LaMgBi2 [I4/mmm, no. 139] by DFT-PBEsol (remark: without LO-TO splitting) → top optical phonon 215 cm-1
NiTiSb2O8 [Cmmm, no. 65] by SevenNet-0 (machine-learned potential) (remark: without LO-TO splitting) → top optical phonon 722 cm-1